DFT results

PET-OMAD-S (machine-learned potential) predicts that In3AlP2Sb2 (P3m1) (+0.5% biaxial strain parallel to (10-10)) has a volume per atom of 28.4 Å³ per atom.
PET-OMat-S (machine-learned potential) gives LaTlSe2 (R-3m) a volume per atom of 32.7 Å³ per atom.
r²SCAN predicts that Hg3STe2 (Imm2) has a volume per atom of 32.2 Å³ per atom.
r2SCAN+rVV10 gives HfMoSe3Te (P3m1) a volume per atom of 24.0 Å³ per atom.
PET-OMat-S (machine-learned potential) predicts that Al6PSb5 (Pmmm) (at 4.5 GPa) has a volume per atom of 20.0 Å³ per atom.
mBEEF gives Re3Cr2 intermetallic (P4/mmm) a volume per atom of 13.0 Å³ per atom.
mBEEF predicts that the cadmium hafnium fluoride CdHfF6 (R-3) (at 6 GPa) has a volume per atom of 13.5 Å³ per atom.
TM predicts that Ba2LaBiO6 (R-3) has a volume per atom of 17.1 Å³ per atom.
HSE06+D3(BJ) gives WMo2TiSe8 (P3m1) a volume per atom of 19.2 Å³ per atom.
CHGNet 0.3.0 (machine-learned potential) predicts that hexagonal Mn5Ge3 (+1.2% biaxial strain parallel to (0001)) has a volume per atom of 13.9 Å³ per atom.
SevenNet-l3i5+D3(BJ) (machine-learned potential) predicts that the sodium scandium lead oxide NaScPb2O6 (R3) has a volume per atom of 13.4 Å³ per atom.
r²SCAN predicts that Ba3Mg3In2Ga (P-62m) (+1% biaxial strain in the (11-20) plane) has a volume per atom of 33.1 Å³ per atom.